According to r2SCAN+SOC, Ti incorporated on the W sublattice (Ti_W) (next to 12 V and 2 W) in V13W3 in Amm2, No. 38 (sublattice concentration 1/6) has a substitution energy E_sub of 0.42 eV.